First-principles data

An ultrathin sheet of bismuth telluride Bi2Te3 was studied in r2SCAN+rVV10, where its ionization energy equals 5.67 eV. Within PBE+D3(BJ), an ultrathin sheet of tin sulfide SnS2 is found to have an ionization energy of 6.76 eV.